{"formula": "alpha-quartz silica", "case": "Al(Si)-C(Si) pair, in its lowest form at each charge", "xc": "HSE06", "remark": "the supercell may bias an open shell's anisotropy; not checked against measurements", "sensitivity of the defect formation energy to biaxial tensile strain in the (001) plane, charge state +1, electron chemical potential at the VBM [meV/%]": 8, "dE_f/dε for uniaxial stress ∥ [100] (ε > 0 in tension, q = +1, EF = E_VBM, min. over orientations) [meV/%]": -22, "max ∂E_form/∂ε for [100] uniaxial stress, tension positive, maximum taken over orientations, charge state q = +1, εF = VBM [meV/%]": 41}